Simulation summary

Calculations on AgBi<sub>3</sub>S<sub>6</sub> in No. 2 (+1.6% uniaxial deformation along [010]) with MN12-SX yield a calculated band gap E<sub>g</sub> of 0.00 eV.

Calculations on Mg2Pb4Se5Te in P3m1 with DFT-PBEsol yield an electron effective mass of 0.47 mₑ.

Calculations on ordered Ga<sub>0.4</sub>Al<sub>0.6</sub>As in No. 160 with rev-vdW-DF2 yield an electron effective mass of 0.07 mₑ.

Calculations on Sr<sub>2</sub>PtI in No. 11 with HSE12 yield an electronic DOS in a window of about ±0.4 eV centered on the Fermi energy of 0.294 states/eV per atom.

Calculations on Al2Se5 in I4/m with DFT-PBEsol yield a C<sub>44</sub> of 19.99 GPa, a largest normal-mode wavenumber at the simulation cell's Brillouin-zone center of 399.4 cm-1, a Poisson's ratio from the Hill-averaged bulk and shear moduli of 0.158, a polycrystalline longitudinal sound velocity of 3.617 km s⁻¹, a transverse elastic wave velocity in the polycrystal of 2.305 km s⁻¹ and a Debye temperature Θ<sub>D</sub> from the average sound velocity of 262.8 K.

Calculations on NbCuZn in No. 63 with BEEF-vdW yield an electronic DOS in a window of about ±0.2 eV centered on the Fermi energy of 0.715 states/eV per atom.

With DFT-PBEsol, we obtain for Zr<sub>4</sub>GaGeC<sub>2</sub> in No. 187 a crystallographic density D<sub>x</sub> of 6.738 g/cm³, a mean distance to the closest neighbouring atom of 2.441 angstrom, a lattice parameter along the a axis of 3.303 angstrom, a lattice constant c of 13.86 angstrom and an average Ge-site bond length (12 nearest neighbors) of 3.094 angstrom.

Calculations on Na<sub>2</sub>ZnGeSeS<sub>3</sub> in No. 8 with DFT-PBEsol yield a Debye temperature Θ<sub>D</sub> from the average sound velocity of 244.9 K.

Calculations on MnSiO3 in R-3 (+1.6% biaxial strain in the (0001) plane, other dimensions held) with DFT-HSE06 yield a mean distance to the closest neighbouring atom of 1.849 angstrom, a shortest O–neighbor distance in the first coordination shell of 1.792 angstrom and a longest O–neighbour distance in the first coordination sphere of 2.080 angstrom.

Calculations on HfZrW<sub>2</sub>Ge<sub>2</sub> in No. 107 with DFT-HSE06 yield a lowest zone-center optical phonon frequency (negative if imaginary) of 104.0 cm-1.

Calculations on La<sub>2</sub>Y<sub>2</sub>O<sub>4</sub>TeSe in No. 38 ((001) plane strained biaxially by +2%, remaining dimensions unchanged) with DFT-PBEsol yield a lowest zone-center optical phonon frequency (negative if imaginary) of 43.10 cm-1, an orientationally averaged electronic relative permittivity ε<sub>r</sub>,∞ of 6.718 and a long-wavelength refractive index n<sub>∞</sub> averaged over polarisation directions of 2.592.

Calculations on LaPt<sub>4</sub>Pd in No. 216 with LDA (VWN) yield an electronic DOS in a window of about ±0.2 eV centered on the Fermi energy of 0.596 states/eV per atom.

With DFT-r2SCAN, we obtain for Rb2LiIrBr6 in P-3m1 a static dielectric constant κ of 7.6.

Calculations on Si<sub>6</sub>CSn<sub>2</sub>Ge<sub>3</sub> in No. 5 ((001) plane strained biaxially by -0.8%) with HISS yield a calculated lowest direct bandgap of 0.744 eV, an energy relative to the unstrained structure of 1.675 meV/atom and a mean biaxial stress (tension positive) of -1.671 GPa.

Calculations on Cd<sub>4</sub>ZnSeTe<sub>4</sub> in No. 160 with DFT-r2SCAN yield an electron effective mass of 0.10 mₑ.

Calculations on Mg3Cu3S4Te2 in P3m1 (at 2 GPa) with DFT-HSE06 yield an electronic DOS in a window of about ±0.4 eV centered on the Fermi energy of 0.428 states/eV per atom.